gaseous Cu(CO)2, name: dicarbonylcopper
functional: B2GP-PLYP-D3(BJ)//ωB97X-D3(BJ)
remark: not checked against measurements
vertical ionization energy: 6.06 eV
adiabatic ionization energy: 5.99 eV
vertical electron affinity: 0.76 eV
adiabatic electron affinity: 0.92 eV
anion vertical detachment energy: 0.96 eV

Mo(CH<sub>2</sub>CHCH<sub>2</sub>)(CO)<sub>2</sub> on the (111) surface of molybdenum
functional: rev-vdW-DF2
net Bader charge on the adsorbate: -2.34 e
work function change on adsorption (one adsorbate per 1.2 nm²): -0.10 eV
highest harmonic wavenumber of the adsorbate: 3054 cm-1

SiH<sub>2</sub>N(CH<sub>3</sub>)<sub>2</sub>* → SiHN(CH<sub>3</sub>)<sub>2</sub>* + H* on Si-terminated TiSi(210) (b < c < a)
functional: harmonic transition-state theory on r2SCAN+rVV10//rev-vdW-DF2
remark: the same calculation in rev-vdW-DF2 missed its lab check on barriers
log10 of the forward rate constant in s⁻¹ (200 °C): 10.2
log10 of the forward rate constant in s⁻¹ (300 °C): 10.7
log10 of the forward rate constant in s⁻¹ (400 °C): 11.1
log10 of the backward rate constant in s⁻¹ (300 °C, per site at unit coverages): 11.6

SiCl<sub>4</sub> on the 2×1 reconstructed Si(100) surface terminated by one F per dimer atom, intact molecule, surface coverage 0.85 nm^-2
functional: RPA@PBEsol//r2SCAN+rVV10
remark: not checked against measurements
adsorption energy (negative if bound): -0.19 eV

loss of Cl⁻ from SnH<sub>2</sub>Cl<sub>2</sub> on gas-phase electron attachment to leave neutral SnH<sub>2</sub>Cl
functional: CCSD(T)//ωB97X-D3(BJ)
remark: not checked against measurements
thermochemical threshold energy at 0 K: 0.38 eV

H/Ru(0001) with 1.3 H atoms nm⁻² adsorbed on the originally clean surface, removal of one surface atom as Ru(g), surface area of 0.76 nm² per cell
functional: r2SCAN+rVV10
remark: not checked against measurements; an upper bound
removal energy (at the easiest site found, with any ligands taken from the surface): 8.39 eV

amorphous SiO2 with 4.1 OH per nm², reaction O-[C4H12NSi]* + MoOCl4 → O-MoCl4(O[C4H12NSi])* at a full inhibitor layer of bis(dimethylamino)dimethylsilane (bound by SiMe2(NMe2)2 + H* → SiC4H12N* + C2H7N; 2.1 per nm²), less one molecule per cell,, 1.45 nm² cell
functional: r2SCAN+rVV10
remark: one patch of a glass that a learned potential made; the reference layer relaxed to a lower form; the slab has a lower form
Bader charge of the reacting Si atom at the transition state: 3.08 e
Bader charge of the reacting Mo atom at the transition state: 2.35 e

TiO<sub>2</sub> in the rutile structure with Sc on 2 of the Ti sites and 1 O site left vacant in 8 formula units, fully strained (110) epilayer on MoO<sub>2</sub>, lowest-energy configuration sampled, SG Cm
functional: r2SCAN+rVV10
remark: not checked against measurements; for one orientation of the dopants
share of O in the valence band edge: 0.97
share of Ti in the conduction band edge: 0.85
share of O in the conduction band edge: 0.12

180° wall between polar domains on the (10-10) plane of wurtzite MgS, IDB* (zigzag) inversion domain wall, biaxial strain -3% normal to the polar axis
functional: LDA on r2SCAN+rVV10 geometries
remark: not checked against measurements
wall energy: 113.1 mJ/m²
barrier for the whole wall to move one step: 266.0 mJ/m²

NH<sub>2</sub>(ads) on C-precovered Rh(111) with an C areal density of 4.0 × 10^14 cm⁻², in-plane cell area 1.01 nm²
functional: r2SCAN+rVV10//rev-vdW-DF2
remark: the same calculation in rev-vdW-DF2 missed its lab check on clean surfaces; the slab's lower magnetic state isn't used
formation energy (against NH3(g) and H2(g)): -0.37 eV
change in adsorption energy from the clean surface (positive if weaker): 0.20 eV

bare (110) face of tungsten, reaction HfCp(NMe2)3 → Hf(C5H5)(NMe2)2* + NMe2* (HfCp(NMe2)3 = (cyclopentadienyl)tris(dimethylamido)hafnium), A = 1.13 nm² per cell
functional: r2SCAN+rVV10
remark: crowded by its periodic images
Hf-N distance at the transition state (a bond that the reaction breaks): 2.73 Å
lower bound on the transition state's imaginary frequency: 89 cm-1

alpha-quartz GeO2 in P3121, F on O's site next to a vacancy of O, in the lowest form on its migration path
functional: r²SCAN
remark: a rival form or path lies close; not checked against measurements
lowest principal value of the elastic dipole (positive if it expands the crystal) (charge +1, Fermi level at the valence band top): -4.2 eV
middle principal value of the elastic dipole (positive if it expands the crystal) (charge +1, Fermi level at the valence band top): -3.8 eV
highest principal value of the elastic dipole (positive if it expands the crystal) (charge +1, Fermi level at the valence band top): 1.4 eV

wurtzite AlN with Ca on 12.5% of the cation sites and Hf on 12.5% of the cation sites, stress-free, one quasi-random Al36Ca6Hf6N48 cell
functional: HSE
static permittivity perpendicular to c (at fixed strain): 9.12
static permittivity along c (at fixed strain): 11.60

gas-phase reaction AlH(N(CH3)2)2 → Al(N(CH3)2)2 + H
functional: PBE0-D3(BJ)
remark: not checked against measurements
reaction enthalpy at 298 K: 345.1 kJ/mol
reaction entropy at 298 K and 1 bar: 117 J/(mol K)

4H-SiC in P6<sub>3</sub>mc, hexagonal, Pt<sub>Si</sub> center, 4H polytype, Si(h) site, q = +2, no phonon-carrier scattering, directionally averaged
functional: r2SCAN + T-matrix and Boltzmann transport
remark: this method missed its lab check on dopants that give free carriers; the defect's scattering is probably a little low; rough, as it's largely extrapolated to long waves
lattice thermal conductivity at 300 K (1e21 defects/cm³): 36.7 W/(m K)

amorphous oxide of In and Zn in the atomic ratio 1:3, O atom (bonded to 4 Zn at 1.94 to 2.15 Å), pristine, quenched model 2
functional: HSE06 on r2SCAN geometries
remark: such values missed their lab check; a learned potential made the glass
quadrupole coupling C_Q of ¹⁷O: -1.83 MHz

TiO<sub>2</sub> in the rutile structure with Bi on 2 of the Ti sites and 1 O site left vacant in 8 formula units, single-domain Cm phase, lowest-energy configuration sampled, clamped at its stress-free lattice, 0 K, parent rutile axes ordered a ≤ b
functional: LDA
remark: the same calculation in r2SCAN+rVV10 missed its lab check; the cell is polar, so this may be a frozen ferroelectric's response; undoped rutile TiO2 comes out much too soft
lowest principal static permittivity: 21.2
middle principal static permittivity: 39.7
highest principal static permittivity: 41.7

HfO<sub>2</sub> in Pca2<sub>1</sub>, orthorhombic, K<sub>Hf</sub> center, under the most favourable growth conditions for the dopant, Δμ_K = -2.26 eV and Δμ_Hf = -9.15 eV relative to the elemental phases
functional: r2SCAN with HSE06 band edges
remark: not converged with the cell's size; not checked against measurements
formation energy with Fermi level at valence band top (charge -1): 7.20 eV
formation energy with Fermi level at valence band top (charge -3): 10.23 eV
formation energy with Fermi level in mid gap: 1.11 eV

S substituting for Co at the Σ3 (112)[1-10] symmetric tilt grain boundary in fluorite CoSi2, with 2.89 solute atoms per square nanometre
functional: r²SCAN
shortest S-Co distance: 2.24 Å
shortest S-Si distance: 2.36 Å
Bader charge of the S solute: -1.34 e
expansion normal to the boundary, relative to the clean one: 0.12 Å

ordered Hf<sub>0.5</sub>Zr<sub>0.5</sub>O<sub>2</sub> in Pc, monoclinic, La<sub>Zr</sub> center, polar orthorhombic phase, Hf and Zr in alternate (001) planes, charge -1, atom: O with 1 Hf at 2.01 Å, 1 Zr at 2.05 Å and 1 La at 2.22 Å, 2.2 Å from the defect
functional: r²SCAN
Bader charge of O (ground state): -1.31 e
change in the Bader charge of O (from the perfect crystal): 0.01 e

gas-phase reaction Hf(iPr)(NMe2)3 → HfH(NMe2)3 + propene
functional: PBE0-D3(BJ)
remark: not checked against measurements
activation enthalpy at 298 K (one step): 136.2 kJ/mol
activation entropy at 298 K and 1 bar (one step): -15 J/(mol K)

germanium-doped ZrO<sub>2</sub>, monoclinic P21/c polymorph, 6.25% cation-site doping, +2% biaxial strain relative to the polar phase's (111) plane, lowest-energy orientation for this phase, one Zr<sub>30</sub>Ge<sub>2</sub>O<sub>64</sub> SQS cell
functional: GGA-PBEsol
remark: not checked against measurements
mean static permittivity (at fixed strain): 22.0
static permittivity normal to the film (at fixed strain, with its long axis at about 55° to the film's normal, its twofold axis at about 55° to the film's normal and the normal within its obtuse angle): 22.4
mean optical permittivity: 5.45
lowest principal static permittivity (at fixed strain): 18.2
middle principal static permittivity (at fixed strain): 23.4
highest principal static permittivity (at fixed strain): 24.5

oxygen interstitial in a-InGaZnO<sub>4</sub>, at a site where it rests at charge 0 as a peroxide ion, with O bonded to Ga at 1.86 Å, and O bonded to Zn at 2.01 Å, In at 2.15 Å
functional: r²SCAN
remark: a learned potential made the glass; not checked against measurements, and a related check on crystals missed; a single hole may be bound too weakly; one site in one model
effective correlation energy U: -0.49 eV

gas-phase dissociation dmap⁻ → (CH3)2NCH2CHCH3 + O⁻, parent molecule: 1-dimethylamino-2-propoxyl radical
functional: ωB97M-V//ωB97X-D3(BJ)
remark: not checked against measurements
dissociation energy at 0 K: 4.40 eV